Calculations on a layer of atomic H on the Al-terminated γ-TiAl(110) surface (indices of the four-atom cell, 10.2 H atoms/nm²) with BEEF-vdW on rescaled rev-vdW-DF2 geometries (remark: the same calculation in rev-vdW-DF2 missed its lab check on pure metals) yield a mean adsorption energy per H atom (H taken from gaseous ½ H2, negative if exothermic) of -0.26 eV.
With r2SCAN+rVV10 on rescaled rev-vdW-DF2 geometries, we obtain for a layer of atomic H on the Si-terminated C49-TiSi2(021) surface (axes a < c < b, 9.8 H atoms/nm²) (remark: the same calculation in rev-vdW-DF2 missed its lab check on pure metals; the real surface would probably be partly covered by its own adatoms) a mean adsorption energy per H atom (H taken from gaseous ½ H2, negative if exothermic) of -0.27 eV.